Computed values

Compound & Space group & Case & Theory & Result \\
\hline
AlInBaTe4 & No. 125 & - & DFT (r2SCAN) & mean high-frequency relative permittivity 6.646; mean long-wavelength refractive index 2.578 \\
AuTi3N & No. 221 & +3% biaxial strain in the (001) plane, other dimensions held & PET-OMat-S (machine-learned potential) & E_strain 30.04 meV atom⁻¹; mean in-plane normal stress in the tension-positive convention 10.50 GPa \\
In2AgCuSe2Te2 & No. 1 & - & DFT (r2SCAN) & calculated electronic band gap 0.27 eV \\
Nb3Rh2Pt & P4/mmm & - & r2SCAN+SOC & E_f -0.53 eV/atom \\